First-principles data

r2SCAN+rVV10 run on Ir(111)-(2×2) with 0.25 ML of O in fcc sites, Br atom (bonded to Ir of the surface) of adsorbed atomic Br, adsorption density 0.98 nm⁻² finished: adsorbate–surface Br–Ir bond length = 2.43 Å, height relative to the topmost heavy atom of the surface before adsorption = 1.2 Å